DFT results

crystal  space group  system  method  calculated E_gap [eV]
La-Ir-In compound LaIrIn2  Cmcm  (010) facet, film 5.1 angstroms in thickness  r2SCAN+SOC  0.00
Ru-Pt-Ni-Al compound RuPtNi3Al5  P4mm  -  r2SCAN  0.00
AlSiO3  P-31m  -  BEEF-vdW  5.49
Al4Te4BrClI2  P1  -  DD-PBE0  3.25
barium diazide (BaN6)  P21/m  (010) facet, film 10.8 angstroms in thickness  HISS  5.49
YMnSiN  -  slab model of the (100) surface, thickness ≈ 7 Å, indices referred to the ordered cell, Fe substituted for the outermost Mn  HISS  0.00
WMo4Ge10 (tungsten molybdenum germanide)  Fmmm  -  HSE06  0.00
Nb2CoSi2  C2/m  (010) surface, 5.5 Å film  HSE12s  0.00